With BEEF-vdW, we obtain for a Ti_In center in Ni3In intermetallic in P63/mmc (1 in 6) an electronic density of states near the Fermi level (within about 0.4 eV) of 1.134 states/eV per atom, a degree of spin polarisation around E_F of -9.19 %, a total spin magnetic moment of the cell of 1.283 μB and a highest spin moment of any atom of 0.089 μB.
With r²SCAN, we obtain for SrIrCuO5 (strontium iridium copper oxide) in C2/c an electronic density of states near the Fermi level (within about 0.4 eV) of 0.528 states/eV per atom, a degree of spin polarisation around E_F of 8.96 % and a highest spin moment of any atom of 0.550 μB.
Calculations on a (100) film of SrFeCoSi2 (strontium iron cobalt silicide) (about 12 Å thick) with r²SCAN (remark: doubtful) yield an electronic density of states near the Fermi level (within about 0.2 eV) of 0.432 states/eV per atom, a degree of spin polarisation around E_F of -12.04 % and a highest spin moment of any atom of 2.266 μB.
Calculations on the (100) surface of MgNi6In5 in C2/m (6.5 Å film) with PBEsol yield a vacuum work function of 4.57 eV.
With HSE06+D3(BJ), we obtain for a Br_O center in O1-NiO2 (16.7% Br) a calculated energy gap between occupied and unoccupied states of 0.000 eV, a total spin magnetic moment of the cell of 1 μB and a highest spin moment of any atom of 0.602 μB.
Calculations on Mg2Pb2SnS5 in R3m with PBEsol yield a shear modulus (VRH average) of 33.88 GPa, a modulus of elasticity (Hill average) of 86.88 GPa, a C11 of 103.5 GPa, a C12 of 42.15 GPa and a C13 of 49.94 GPa.
With PBEsol, we obtain for BaLaNi2As2 in P-3m1 a lowest zone-centre optic mode frequency (negative when imaginary) of 72.81 cm^-1.
With PBEsol, we obtain for a neutral Ta-on-Ga antisite in Hf3Ta2Ga3 in P-31m (48-atom cell) an electronic density of states near the Fermi level (within about 0.4 eV) of 0.559 states/eV per atom.
With r²SCAN, we obtain for the (10-11) facet of Cs3Bi2Cl9 (cesium bismuth chloride) in P321 (10.8 Å film) an E_vac − E_VBM of 6.51 eV.
Calculations on a neutral H_i center in Ti2IrGe2 (titanium iridium germanide) in P4/mnc (40-atom cell, from the pure elements) with MACE-MPA-0 (machine-learned potential) yield a defect formation enthalpy ΔH_f of -0.04 eV.
With EAM (force field), we obtain for the (001) facet of Au6Ag5Cu intermetallic in Immm (12.1 Å film) a surface formation energy of 1.02 J m⁻².
With r2SCAN+rVV10, we obtain for a sheet of MnS2 (manganese sulfide) in R-3m (2 layers) an E_vac − E_VBM of 5.99 eV.